Calculations on the product complex of the gas-phase protolysis WH2Cp2 + HI → WH2CpI + CpH (singlet state) with r2SCAN-D4//ωB97X-D3(BJ) (remark: not checked against measurements) yield a ΔH(298 K) relative to separated reactants of -29.3 kJ/mol.

Calculations on gaseous Ti(NCO)4⁺ (doublet, cation of: tetrakis(isocyanato)titanium) with ωB97X-D3(BJ) yield a zero-point energy correction of 1.428 eV.

Calculations on a vacuum-separated ZrO$_{2}$ (011) slab containing 8 cation planes and constructed from the non-centrosymmetric orthorhombic structure (space group Pca2_1) (c as polar axis, positive polar surface functionalized with OH⁻ and negative one with H⁺, areal density 1 per 38 Å² each) with r2SCAN+rVV10 (remark: not checked against measurements) yield a mean nearest-neighbor cation–anion distance in cation layer 7 from the polarization's positive face of 2.154 Å and a mean nearest-neighbor cation–anion distance in cation layer 8 from the polarization's positive face of 2.095 Å.

Calculations on polar Pca2₁ ZrO$_{2}$ containing Cr on 18.8% of cation sites together with compensating O-site vacancies on 4.69% of O sites (stress-free, one Zr$_{26}$Cr$_{6}$O$_{61}$ SQS, monodomain, 1 = long axis, 3 = polarization direction with fluorite as the nonpolar reference) with r2SCAN meta-GGA (remark: not checked against measurements; the polar phase is strongly distorted) yield a piezoelectric coefficient e$_{33}$ of -1.52 C m⁻², a piezoelectric coefficient e$_{31}$ of -0.53 C m⁻², a piezoelectric coefficient e$_{32}$ of -0.82 C m⁻², a piezoelectric coefficient e$_{15}$ of -0.04 C m⁻² and a piezoelectric coefficient e$_{24}$ of 0.60 C m⁻².

With HSE06 ΔSCF on r2SCAN+rVV10 geometries, we obtain for a surface O atom (bonded to 6 La; 2.1 Å below the surface's top heavy atom; one of 9 alike) of bare hexagonal La$_{2}$O$_{3}$(0001) surface (remark: its lab check passed, but had no case like this; the substrate's O line converged slowly; a little less sure, as it converged slowly) an E$_{B}$(O 1s) − E$_{B}$(substrate O 1s) of -0.25 eV.

Calculations on an O atom (in C6H18HfN3O3; bonded to 2 O) of the adsorbed product of the step O-Hf(NMe2)3* + O3 → O-Hf(NMe2)2(NMeCH2-OOOH)* (earlier: Hf(NMe2)4 binds at O-H and loses NMe2 as HNMe2) on hydroxyl-covered monoclinic HfO$_{2}$($\bar{1}$11) with OH densities of 2.3 nm⁻² (terminal) and 2.3 nm⁻² (bridging) (at a coverage of 0.76/nm²) with HSE06 ΔSCF on r2SCAN+rVV10 geometries (remark: not checked against measurements; the product may have lower forms; less sure, as electrons probably drifted into a level that the hole pulls down) yield a core-level O 1s binding-energy shift (relative to O bonded to 2 O in gaseous O3) of -7.82 eV.

With RPBE//rev-vdW-DF2, we obtain for Ru(CH$_{2}$CHCHCH)(ads) → Ru(ads) + CH$_{2}$CHCHCH(ads) on Ru(0001) (remark: this method puts whole depositions too far uphill) a reaction energy E$_{rxn}$, non-interacting separate adsorbates of -0.04 eV.

Calculations on random substitution of cobalt by silicon in Co [P6$_{3}$/mmc, #194] (c = 12.0/100 per lattice site, FM starting guess) with LDA on PBEsol geometries yield a N(E$_{F}$) of 1.0 states/(eV atom).